DFT-r2SCAN gives Mn3Pt2 [P4/mmm] (remark: not the ground state; doubtful) a Voigt–Reuss–Hill shear modulus of 66.77 GPa, an aggregate Young's modulus Y (VRH) of 173.9 GPa, an elastic stiffness constant C11 of 239.3 GPa, an elastic stiffness constant C12 of 88.94 GPa, an elastic stiffness constant C13 of 129.4 GPa and an elastic stiffness constant C33 of 160.1 GPa.
DFT (LDA) gives Ge3Si2C [I-4m2] (at 2.5 GPa) a density of states within about 0.2 eV of the Fermi energy of 0.053 states/eV per atom.
DFT-PBEsol predicts that Dy2CN2O2 [P-3m1] has a net magnetization of 1.43 μB/atom.
r2SCAN+D3(BJ)-ATM predicts that TiVMo2O6 [R3] (ε_biax = +3.6% in the (0001) plane, all other strains zero) (remark: doubtful: the cells may be in different spin or electronic states, so their differences needn't come from the stated change) has a density of states within about 0.2 eV of the Fermi energy of 0.278 states/eV per atom, a degree of spin polarisation around EF of 48.10 %, a largest on-site spin moment of 1.596 μ_B, a total energy per atom referenced to zero strain of 86.11 meV atom⁻¹ and a mean in-plane normal stress in the tension-positive convention of 12.60 GPa.
DFT-r2SCAN predicts that monoclinic calcium dicarbide-III has a theoretical minimum direct energy gap of 3.105 eV.
B3PW91 predicts that BeCdSe2 [P-4m2] ((001)-plane biaxial strain: +1%) has a theoretical minimum direct energy gap of 2.827 eV.
DFT-PBEsol gives Cu2InAlTeSe3 [P1] (remark: without LO-TO splitting) a highest phonon wavenumber at q = 0 (without LO–TO splitting) of 333 1/cm.
DFT-PBEsol gives Mn3HgTe4 [P1] (+3% strain along the [010] axis, no transverse cell relaxation) an ω_max(Γ) of the simulation cell of 194.4 1/cm, a largest on-site spin moment of 4.236 μ_B, a total energy per atom referenced to zero strain of 5.741 meV atom⁻¹ and a uniaxial stress (tension positive) of 2.009 GPa.
DFT-PBEsol gives Ag2GeTe2S [Cmc21] a vt (polycrystal) of 1.521 km/s and a Debye temperature derived from elastic moduli of 170.4 K.
DFT-r2SCAN gives BaSrSe2O6 [R-3] (+1.5% uniaxial strain along [1-100], other dimensions held) a static relative permittivity of 10.7.
DFT-PBEsol predicts that Hf2CrRh [P4/mmm] has a lowest zone-center optical phonon frequency (negative if imaginary) of 89.85 1/cm.
RS-DDH gives KNaO6At2 [R3] a theoretical minimum direct energy gap of 2.944 eV.